Simulation summary

According to transition-state theory on rev-vdW-DF2//r2SCAN+rVV10, the etch step (*Si)2(*SiH)SiH + CF3(g) → (*Si)2(*SiH)Si• + CHF3(g) (CF3• taking H) on dimerized Si(100)-(2×1) with one terminal Si-H bond per dimer atom (supercell cross-section 1.18 nm²) (remark: r2SCAN+rVV10 missed its lab check on barriers; semilocal DFT tends to lower or remove radicals' barriers) has a log10 of the rate of crossing the barrier in s⁻¹ (from the gas at 1 Torr, per free site, 250 °C) of 4.3 and a log10 of the rate of crossing the barrier in s⁻¹ (from the gas at 1 Torr, per free site, 600 °C) of 3.9.
According to transition-state theory on rev-vdW-DF2//r2SCAN+rVV10, the etch step (*Ge)3GeBr + NH3(g) → (*Ge)3Ge(NH2) + HBr(g) (NH3 replacing Br) on Ge(111) covered by 1 ML Br (one per top Ge atom) (1.25 nm^2 surface supercell) (remark: r2SCAN+rVV10 missed its lab check on barriers; a higher saddle may lie on the way; other bonds change too) has a log10 of the rate of crossing the barrier in s⁻¹ (from the gas at 1 Torr, per free site, 25 °C) of -14.0, a log10 of the rate of crossing the barrier in s⁻¹ (from the gas at 1 Torr, per free site, 250 °C) of -7.4, a log10 of the rate of crossing the barrier in s⁻¹ (from the gas at 1 Torr, per free site, 600 °C) of -3.9 and a log10 of the rate constant of crossing the barrier in s⁻¹ (from the adsorbed state, 25 °C) of -7.1.
At the transition-state theory on r2SCAN+rVV10 level, the etch step (*Ge)(*Si)(*SiF)GeF + HF(g) → (*Si)(*SiF)GeF2 + *GeH (HF breaking the Ge-Ge back bond) on Si0.5Ge0.5(100)-(2×1), with one F on each dimer atom (at the Ge that starts bonded to F at 1.75, Si at 2.40, Si at 2.47 and Ge at 2.43 Å, whose 2.43 Å bond breaks, 1.22 nm² cell) (remark: this method missed its lab check on barriers; one random arrangement of the alloy) shows a log10 of the rate of crossing the barrier in s⁻¹ (from the gas at 1 Torr, per free site, 25 °C) of -15.5, a log10 of the rate of crossing the barrier in s⁻¹ (from the gas at 1 Torr, per free site, 250 °C) of -7.6, a log10 of the rate of crossing the barrier in s⁻¹ (from the gas at 1 Torr, per free site, 600 °C) of -3.3, a log10 of the rate constant of crossing the barrier in s⁻¹ (from the adsorbed state, 25 °C) of -14.6, a log10 of the rate constant of crossing the barrier in s⁻¹ (from the adsorbed state, 250 °C) of -3.0 and a log10 of the rate constant of crossing the barrier in s⁻¹ (from the adsorbed state, 600 °C) of 3.2.
At the transition-state theory on r2SCAN+rVV10 level, the reaction O-Ru(C5H5)* + O3 → O-Ru(C5H5O3)* (oxidant's insertion; following O-H* + RuCp2 → O-Ru(C5H5)* + CpH; the grafted Ru is bonded to one O and one OH of the surface) on α-cristobalite SiO2(101) with 4.9 Q3 silanols (single Si-OH) per nm² (periodic surface cell, 1.63 nm²) (remark: not checked against measurements; a barrierless path may exist; a spin crossing wasn't calculated; its electronic state is in doubt; one determinant describes ozone poorly) shows a log10 of the rate of crossing the barrier in s⁻¹ (from the gas at 1 Torr, per free site, 400 °C) of 4.5.
At the transition-state theory on r2SCAN+rVV10 level, the ligand transfer F* + AlCl(CH3)2 → CH3* + AlFCl(CH3), which hands CH3 to a top Sn atom (originally bonded to 6 F) on SnF4(001) slab (1.65 nm^2 surface supercell) (remark: this method missed its lab check on barriers; a higher saddle may lie on the way; the barrier may be largely the molecule's release from another site) shows a log10 of the rate of crossing the barrier in s⁻¹ (from the gas at 1 Torr, per free site, 150 °C) of 1.9, a log10 of the rate of crossing the barrier in s⁻¹ (from the gas at 1 Torr, per free site, 250 °C) of 1.3, a log10 of the rate of crossing the barrier in s⁻¹ (from the gas at 1 Torr, per free site, 350 °C) of 0.9, a log10 of the rate constant of crossing the barrier in s⁻¹ (from the adsorbed state, 150 °C) of 4.8, a log10 of the rate constant of crossing the barrier in s⁻¹ (from the adsorbed state, 250 °C) of 6.1 and a log10 of the rate constant of crossing the barrier in s⁻¹ (from the adsorbed state, 350 °C) of 6.9.
According to transition-state theory on rev-vdW-DF2//r2SCAN+rVV10, the etch step CF4(g) → CF3 (on 2 Zr) + F (on 1 Zr) (CF4 breaking its C-F bond) on pristine ZrN(100) surface (1.36 nm^2 surface supercell) (remark: not checked against measurements; its electronic state is in doubt) has a log10 of the rate of crossing the barrier in s⁻¹ (from the gas at 1 Torr, per free site, 25 °C) of -2.6, a log10 of the rate of crossing the barrier in s⁻¹ (from the gas at 1 Torr, per free site, 250 °C) of -0.1, a log10 of the rate of crossing the barrier in s⁻¹ (from the gas at 1 Torr, per free site, 600 °C) of 1.5, a log10 of the rate constant of crossing the barrier in s⁻¹ (from the adsorbed state, 25 °C) of 4.8 and a log10 of the rate constant of crossing the barrier in s⁻¹ (from the adsorbed state, 250 °C) of 8.4.
According to transition-state theory on r2SCAN+rVV10, the etch step CF3I(g) → CF2 (on 1 Al) + F (on 1 Al) + I (on 1 Al), where the CF2 is held only through its F, with no bond from its C to the surface (CF3I breaking its C-I bond) on clean AlN(10-10) (supercell cross-section 0.93 nm²) (remark: not checked against measurements) has a log10 of the rate of crossing the barrier in s⁻¹ (from the gas at 1 Torr, per free site, 250 °C) of 2.5, a log10 of the rate of crossing the barrier in s⁻¹ (from the gas at 1 Torr, per free site, 600 °C) of 2.2, a log10 of the rate constant of crossing the barrier in s⁻¹ (from the adsorbed state, 25 °C) of -2.9, a log10 of the rate constant of crossing the barrier in s⁻¹ (from the adsorbed state, 250 °C) of 3.8 and a log10 of the rate constant of crossing the barrier in s⁻¹ (from the adsorbed state, 600 °C) of 7.3.
At the transition-state theory on RPBE//r2SCAN+rVV10 level, the reaction H2O → OH* + H* (dissociative adsorption) on bare Cu(111) (0.88 nm² cell) (remark: r2SCAN+rVV10 missed its lab check on barriers) shows a log10 of the rate of crossing the barrier in s⁻¹ (from the gas at 1 Torr, per free site, 100 °C) of -15.3, a log10 of the rate of crossing the barrier in s⁻¹ (from the gas at 1 Torr, per free site, 200 °C) of -11.4, a log10 of the rate of crossing the barrier in s⁻¹ (from the gas at 1 Torr, per free site, 300 °C) of -8.8 and a log10 of the rate of crossing the barrier in s⁻¹ (from the gas at 1 Torr, per free site, 400 °C) of -7.0.
According to transition-state theory on HSE06-D3(BJ)//r2SCAN+rVV10 with a ωB97M-V cluster correction, the etch step H(g) → H (on the site's own Si), with the surface's N-Si parted (the first reaction of H• near the Si-N back bond (to *NH) of (*N)2(*NH)SiF) on F/NH-terminated β-Si3N4(0001) (6.0 F/nm², 6.0 NH/nm²) (supercell cross-section 1.50 nm²) (remark: r2SCAN+rVV10 missed its lab check on barriers; a lower path may exist; another bond may react more easily; semilocal DFT tends to lower or remove radicals' barriers; the saddle may be that of another motion) has a log10 of the rate of crossing the barrier in s⁻¹ (from the gas at 1 Torr, per free site, 25 °C) of -27.9, a log10 of the rate of crossing the barrier in s⁻¹ (from the gas at 1 Torr, per free site, 250 °C) of -14.0 and a log10 of the rate of crossing the barrier in s⁻¹ (from the gas at 1 Torr, per free site, 600 °C) of -6.7.
According to transition-state theory on RPBE//r2SCAN+rVV10, the reaction Al(CH3)3(g) + H* → Al(CH3)2* + CH4(g) (exchange with a surface group; the two bonds swap partners) at a surface Si atom on 4H-SiC(11-20):H surface (slab area 1.07 nm² per cell) (remark: not checked against measurements) has a log10 of the rate of crossing the barrier in s⁻¹ (from the gas at 1 Torr, per free site, 1100 °C) of -6.3, a log10 of the rate of crossing the barrier in s⁻¹ (from the gas at 1 Torr, per free site, 1350 °C) of -5.1 and a log10 of the rate of crossing the barrier in s⁻¹ (from the gas at 1 Torr, per free site, 1600 °C) of -4.1.
At the transition-state theory on rev-vdW-DF2//r2SCAN+rVV10 level, the etch step CF3I(g) → CF3 (on 1 Ga) + I (on 1 Ga), where the CF3 is held only through its F, with no bond from its C to the surface (CF3I breaking its C-I bond) on bare GaN(10-10) (0.99 nm² cell) (remark: not checked against measurements) shows a log10 of the rate of crossing the barrier in s⁻¹ (from the gas at 1 Torr, per free site, 250 °C) of -3.2, a log10 of the rate of crossing the barrier in s⁻¹ (from the gas at 1 Torr, per free site, 600 °C) of -0.7, a log10 of the rate constant of crossing the barrier in s⁻¹ (from the adsorbed state, 25 °C) of -11.2, a log10 of the rate constant of crossing the barrier in s⁻¹ (from the adsorbed state, 250 °C) of -0.5 and a log10 of the rate constant of crossing the barrier in s⁻¹ (from the adsorbed state, 600 °C) of 5.2.
At the transition-state theory on RPBE//r2SCAN+rVV10 level, the reaction HCl(g) → Cl* + H* (dissociative adsorption) at the two atoms of one dimer (bare As and bare As) on clean InAs(001) β2(2×4) (top-dimer site, 2.96 nm² simulation cell) (remark: r2SCAN+rVV10 missed its lab check on barriers) shows a log10 of the rate of crossing the barrier in s⁻¹ (from the gas at 1 Torr, per free site, 400 °C) of -4.2, a log10 of the rate of crossing the barrier in s⁻¹ (from the gas at 1 Torr, per free site, 550 °C) of -2.8 and a log10 of the rate of crossing the barrier in s⁻¹ (from the gas at 1 Torr, per free site, 700 °C) of -1.8.
At the transition-state theory on RPBE//r2SCAN+rVV10 level, the ligand transfer F* + CH3COCl → Cl* + CH3COF, which hands Cl to a top Li atom (originally bonded to 5 F) on LiF(100) slab (1.18 nm^2 surface supercell) (remark: r2SCAN+rVV10 missed its lab check on barriers; a lower path may exist; the saddle may be that of another motion) shows a log10 of the rate of crossing the barrier in s⁻¹ (from the gas at 1 Torr, per free site, 150 °C) of -15.5, a log10 of the rate of crossing the barrier in s⁻¹ (from the gas at 1 Torr, per free site, 250 °C) of -12.3 and a log10 of the rate of crossing the barrier in s⁻¹ (from the gas at 1 Torr, per free site, 350 °C) of -10.2.
According to transition-state theory on HSE06-D3(BJ)//r2SCAN+rVV10, the etch step *Ga + *AsH2 + HCl(g) → *Ga-Cl + AsH3(g) (HCl turning AsH2 into AsH3, with its Cl going to Ga; once the site has reacted with 2 HCl) on clean In0.5Ga0.5As(110) (supercell cross-section 1.46 nm²) (remark: not checked against measurements; a barrierless path may exist; a lower path may exist; the alloy is an ordered stand-in) has a log10 of the rate of crossing the barrier in s⁻¹ (from the gas at 1 Torr, per free site, 250 °C) of 0.7, a log10 of the rate of crossing the barrier in s⁻¹ (from the gas at 1 Torr, per free site, 600 °C) of 1.8, a log10 of the rate constant of crossing the barrier in s⁻¹ (from the adsorbed state, 25 °C) of -1.3, a log10 of the rate constant of crossing the barrier in s⁻¹ (from the adsorbed state, 250 °C) of 5.0 and a log10 of the rate constant of crossing the barrier in s⁻¹ (from the adsorbed state, 600 °C) of 8.3.
At the transition-state theory on RPBE//r2SCAN+rVV10 level, the ligand transfer F* + BBr3 → Br* + BFBr2, which hands Br to a top Al atom (originally bonded to 6 F) on α-AlF3(01-12) at its sixfold site (1.92 nm² cell) (remark: r2SCAN+rVV10 missed its lab check on barriers) shows a log10 of the rate of crossing the barrier in s⁻¹ (from the gas at 1 Torr, per free site, 150 °C) of -8.2, a log10 of the rate of crossing the barrier in s⁻¹ (from the gas at 1 Torr, per free site, 250 °C) of -6.5 and a log10 of the rate of crossing the barrier in s⁻¹ (from the gas at 1 Torr, per free site, 350 °C) of -5.3.
According to transition-state theory on HSE06-D3(BJ)//r2SCAN+rVV10, the reaction OH* + MeOH → OMe* + H2O (surface group's replacement) on a-InGaZnO4 (6.9 OH/nm²) (slab area 1.16 nm² per cell) (remark: not checked against measurements; one patch of a glass that a learned potential made; the barrier may be largely the molecule's release from another site; the products lie above the transition state) has a log10 of the rate of crossing the barrier in s⁻¹ (from the gas at 1 Torr, per free site, 100 °C) of 1.7, a log10 of the rate of crossing the barrier in s⁻¹ (from the gas at 1 Torr, per free site, 200 °C) of 1.3, a log10 of the rate of crossing the barrier in s⁻¹ (from the gas at 1 Torr, per free site, 300 °C) of 1.1, a log10 of the rate of crossing the barrier in s⁻¹ (from the gas at 1 Torr, per free site, 400 °C) of 0.9, a log10 of the rate constant of crossing the barrier in s⁻¹ (from the adsorbed state, 100 °C) of 2.0 and a log10 of the rate constant of crossing the barrier in s⁻¹ (from the adsorbed state, 200 °C) of 4.0.